We ran RPBE on rescaled rev-vdW-DF2 geometries on outward migration of hydrogen at the Si/Ti-terminated (0001) surface of Ti5Si3 (10.4 hydrogen adatoms per square nanometer (5 per cell), all left on the surface but the most weakly bound, which reaches its best buried site no deeper than 2.15 Å from its best site 2.15 to 4.3 Å down) (remark: not checked against measurements) and found that its overall electronic energy barrier (w/o ZPVE) is 0.30 eV.